Computed values

compound, symmetry, method, result
Mn4ScLuC4, F222, DFT-r2SCAN, average distance from Lu to its 10 nearest neighbors 2.655 Å
La2Lu2Co2Sn5, Cm, DFT-r2SCAN, average distance from Lu to its 10 nearest neighbors 3.264 Å; average distance from La to its 10 nearest neighbors 3.309 Å